compound; method; zero-field splitting D [MHz]; rhombic zero-field splitting parameter E [MHz]; Fermi contact interaction for carbon-13 at C1 [MHz]; b(¹³C) at C1 [MHz]
NV defect (q = −1) in 3C-SiC with one C atom in a back position and strain components of −1.8%, +0.2% and +2%; VASP (PBE); 2228; 408; 45.7; 28.1